Calculations on monoclinic CrMn2CuO6 [C2/m] with r2SCAN+U yield a V/N of 12.3 Å³/atom. With HSE06, we obtain for NaCd2GaTe4 [Pmn21] a calculated energy band gap of 1.84 eV. Calculations on rhombohedral Zr3Y5N8 [R-3m] with r2SCAN+rVV10 yield a V/N of 13.4 Å³/atom. Calculations on tetragonal VTi2O6 [P42/mnm] with r2SCAN+U yield a ρ_calc of 4.37 g/cc and an E_hull (compound itself excluded from the hull) of 21 meV atom⁻¹. With r2SCANh, we obtain for monoclinic CrGa16Ca7Se16S16 [P2] an E_form of -1.19 eV atom⁻¹. Calculations on Ti5Sn17Sb2O48 [C2] with r2SCANh yield a maximum local magnetic moment of 0.67 μB and a spontaneous magnetization of 0.03 T. Calculations on orthorhombic PdHf [Cmcm] with r2SCAN yield a ρ_calc of 12.80 g/cc, an E_hull (compound itself excluded from the hull) of -8 meV atom⁻¹, an atomisation energy per atom of 5.92 eV atom⁻¹ and a density of states at the Fermi energy of 0.57 per eV per atom. Calculations on orthorhombic Al2KO2N [Amm2] with HSE06 yield a calculated energy band gap of 5.17 eV. With r2SCAN+rVV10, we obtain for orthorhombic NbAg2RbS4 [I222] a magnetic moment per atom of 0.00 μB per atom. With r2SCAN, we obtain for La7Ni17 [I-42m] an E_form of -0.23 eV atom⁻¹. Calculations on cubic La2Sn2O7 (lanthanum stannate) [Fd-3m] with r2SCAN yield a V/N of 14.0 Å³/atom. Calculations on the tetragonal Zr2InLiS6(001) surface [I41/amd] with r2SCAN+rVV10 yield a specific surface energy of 0.58 J/m². With r2SCAN+U, we obtain for Cr2Ti2O7 [P-1] a ρ_calc of 4.59 g/cc and an E_hull (compound itself excluded from the hull) of 17 meV atom⁻¹. With r2SCAN+rVV10, we obtain for tetragonal InCdCs2OF5 [I4mm] an E_form of -2.62 eV atom⁻¹. With r2SCAN, we obtain for orthorhombic Sn3Co [Cmmm] a magnetic moment per atom of 0.35 μB per atom. Calculations on rhombohedral Cd2Ca2P2Se [R-3m] with HSE06 yield a calculated energy band gap of 2.12 eV.